DFT results

vdW-DF2 gives rhombohedral LaHAt2 (R3m) (lattice fixed to that of LaFAt2) a single-crystal elastic constant C33 of 18.10 GPa, a single-crystal elastic constant C44 of 3.38 GPa and a Poisson's ratio (Hill) of 0.270.
QSGW gives trigonal GaBN2 (P3m1) ((0001)-plane biaxial strain: +2%, cell clamped out of plane) a theoretical band-gap energy of 5.44 eV.
vdW-DF-C09 gives monoclinic SiF4 (C2/c) ((001) in-plane biaxial strain of +2%) an E_strain of 1.509 meV atom⁻¹ and a direction-averaged in-plane stress σip (positive for tension) of 0.948 GPa.
rVV10 predicts that monoclinic Nb2NiS4Se2 (C2/m) ([001]–[010] shear strain: +3.6%) has an electronic DOS in a window of about ±0.2 eV centered on the Fermi energy of 0.201 states/eV per atom, an E_strain of 1.567 meV atom⁻¹ and a τ_shear of 0.677 GPa.
N12 predicts that ZnSb2O6 (P-31m) (remark: without LO-TO splitting) has a highest Γ-point phonon frequency of 663 cm⁻¹.
HSE06+D3(BJ) gives trigonal Pt3TaS3Se5 (P3m1) a mean atomic volume of 19.1 Å³ per atom.
PET-OMat-S (machine-learned potential) predicts that MnLi2SiTe4 (I-42m) (remark: without LO-TO splitting) has a highest Γ-point phonon frequency of 352 cm⁻¹.
DFT-PBEsol gives trigonal Cd3MgSSe3 (P3m1) an electron band mass of 0.11 mₑ.
r2SCAN+D3(BJ)-ATM gives monoclinic C3H9ClSn (P21/m) a theoretical smallest valence-to-conduction band gap at the same k-point of 5.193 eV.
rVV10 gives C4H8N10S8 (P-1) (remark: doubtful) a directional harmonic mean hole mass ⟨1/mh*⟩⁻¹ of 2.406 mₑ.
DFT-PBEsol predicts that orthorhombic La-Ir-Zn compound La4Ir3Zn (Pmm2) (+4.5% [100] uniaxial strain) has a theoretical band-gap energy of 0.00 eV.
DFT-HSE06 gives RbAgBr3 (I4/m) (+2% uniaxial strain along [100]) a theoretical band-gap energy of 0.00 eV.